DFT results

Pt2Rh (space group P-3m1), (0001) surface, 20.4 Å film
functional: DFT-PBE
electronic density of states near the Fermi level (within about 0.2 eV): 1.950 states/eV per atom

Sc-Sn compound ScSn3 (space group P63/mmc), (0001) facet, 11.3 Å thick
functional: DFT (LDA)
electronic density of states near the Fermi level (within about 0.2 eV): 0.709 states/eV per atom

ordered Zr0.5Ti0.5Si (010) (space group Pmc21), 5.1 Å thick
functional: DFT-PBE
electronic density of states near the Fermi level (within about 0.2 eV): 1.139 states/eV per atom

Fe-Co-Ni compound FeCoNi2 (space group P4mm), (110) facet, 3.5 Å thick
functional: DFT-PBEsol
remark: doubtful
electronic density of states near the Fermi level (within about 0.2 eV): 1.352 states/eV per atom

ZrTi7N4 (space group Amm2), (010) surface, 3.5 Å film
functional: DFT-r2SCAN
electronic density of states near the Fermi level (within about 0.2 eV): 0.835 states/eV per atom

MnFeSSe (space group Pmm2)
functional: vdW-DF-cx
electronic density of states near the Fermi level (within about 0.2 eV): 0.981 states/eV per atom
mean Fermi velocity ⟨vF⟩: 2.160 10⁵ m/s
spin polarization around the Fermi energy: -55.60 %
largest on-site spin moment: 1.318 μB

NiCuAl2 (space group Imm2), (100) surface, 5.5 Å film
functional: DFT-PBEsol
remark: doubtful
electronic density of states near the Fermi level (within about 0.2 eV): 0.293 states/eV per atom

Cd-Al compound CdAl (space group R-3m), (10-10) facet, 4.3 Å thick
functional: PBE+D3
remark: doubtful
electronic density of states near the Fermi level (within about 0.2 eV): 0.454 states/eV per atom

tantalum niobium nitride (TaNb2N3) (space group Cm), (010) facet, 5.9 Å thick
functional: DFT-PBE
electronic density of states near the Fermi level (within about 0.2 eV): 0.606 states/eV per atom

PbGeCSi (space group R3m), (11-20) surface, 5.7 Å film
functional: DFT (LDA)
electronic density of states near the Fermi level (within about 0.2 eV): 0.530 states/eV per atom

L10 NiFe
functional: DFT-PBEsol
electronic density of states near the Fermi level (within about 0.2 eV): 0.636 states/eV per atom
mean Fermi velocity ⟨vF⟩: 4.565 10⁵ m/s
spin polarization around the Fermi energy: -31.68 %
largest on-site spin moment: 2.533 μB
lab value: Fe0.5Ni0.5 (alloy, Fm-3m): ordered moment 2.54 μB (single crystal, for Fe, 300 K, disordered, neutron scattering)

WMoSi4 (space group C2/m)
functional: AM05
electronic density of states near the Fermi level (within about 0.2 eV): 0.084 states/eV per atom

TiSi, (001) film, about 10 Å thick, with Al for the outermost Si
functional: DFT (LDA)
electronic density of states near the Fermi level (within about 0.2 eV): 0.919 states/eV per atom
spin polarization around the Fermi energy: -5.18 %
largest on-site spin moment: 0.400 μB

alpha-SnO (space group P4/nmm)
functional: DFT (LDA)
electronic density of states near the Fermi level (within about 0.2 eV): 0.054 states/eV per atom

GeNiSi, (110) surface slab, roughly 8 angstroms thick
functional: DFT-PBE
electronic density of states near the Fermi level (within about 0.2 eV): 0.284 states/eV per atom

ordered Nb0.5Ta0.5C (110) (space group P4/mmm), 4.5 Å thick
functional: DFT-PBEsol
electronic density of states near the Fermi level (within about 0.2 eV): 0.357 states/eV per atom

rhombohedral nickel subsulfide (0001), 7.1 Å thick
functional: RPBE
electronic density of states near the Fermi level (within about 0.2 eV): 1.143 states/eV per atom

LaRhGe3 (space group I4mm)
functional: DFT-PBE
electronic density of states near the Fermi level (within about 0.2 eV): 0.341 states/eV per atom

Fe-Co compound Fe4Co (space group C2/m), (100) facet, 6.9 Å thick
functional: DFT-PBEsol
remark: doubtful
electronic density of states near the Fermi level (within about 0.2 eV): 1.927 states/eV per atom

ordered Ta0.5Nb0.5 (010) (space group Cmmm), 11.6 Å thick
functional: DFT-PBEsol
electronic density of states near the Fermi level (within about 0.2 eV): 1.375 states/eV per atom

zirconium tungsten carbide (ZrWC) (space group P3m1), (11-20) facet, 6.3 Å thick
functional: DFT-PBE
electronic density of states near the Fermi level (within about 0.2 eV): 0.661 states/eV per atom

Pd-Au-Sn compound PdAuSn8 (space group C222), (010) facet, 5.8 Å thick
functional: optB88-vdW
remark: doubtful
electronic density of states near the Fermi level (within about 0.2 eV): 0.196 states/eV per atom

titanium tantalum silicide (TiTaSi2) (space group R-3m), (11-20) facet, 7.2 Å thick
functional: DFT-r2SCAN
electronic density of states near the Fermi level (within about 0.2 eV): 0.683 states/eV per atom

yttrium vanadium silicide (YVSi2) (space group Pmc21), (010) facet, 10.8 Å thick
functional: DFT-PBEsol
electronic density of states near the Fermi level (within about 0.2 eV): 0.867 states/eV per atom

Ni-Al compound Ni3Al4 (space group C2/m), (001) facet, 9.1 Å thick
functional: AM05
electronic density of states near the Fermi level (within about 0.2 eV): 0.537 states/eV per atom

Ag3Au, (111) film, about 9 Å thick
functional: DFT-PBE
remark: doubtful
electronic density of states near the Fermi level (within about 0.2 eV): 0.199 states/eV per atom

Mo (space group Im-3m), (110) surface, 17.9 Å film
functional: DFT-PBE
electronic density of states near the Fermi level (within about 0.2 eV): 0.788 states/eV per atom

SnGeO4, (100) film, about 10 Å thick ({110} on the underlying tetragonal axes), with Te for the outermost O
functional: DFT-PBEsol
remark: doubtful
electronic density of states near the Fermi level (within about 0.2 eV): 0.155 states/eV per atom

Lu-Al compound LuAl3 (space group P63/mmc), (10-10) facet, 10.5 Å thick
functional: DFT-PBEsol
electronic density of states near the Fermi level (within about 0.2 eV): 0.422 states/eV per atom

Hf3CN2 (010) (space group Immm), 4.6 Å thick
functional: DFT-PBE
electronic density of states near the Fermi level (within about 0.2 eV): 0.398 states/eV per atom

Au-Ag compound AuAg (space group Pmmn)
functional: rSCAN
electronic density of states near the Fermi level (within about 0.2 eV): 0.275 states/eV per atom

ordered W0.5Mo0.5 (100) (space group Cmmm), 9.4 Å thick
functional: PW91
electronic density of states near the Fermi level (within about 0.2 eV): 0.959 states/eV per atom